According to SCAN+rVV10, HfCuSn (P63mc) has a near-Fermi-level density of states (DOS, window half-width ≈ 0.2 eV) of 0.350 states/eV per atom.
At the r2SCAN+SOC level, Hf4CuZnN2 (P-6m2) shows a near-Fermi-level density of states (DOS, window half-width ≈ 0.2 eV) of 0.534 states/eV per atom.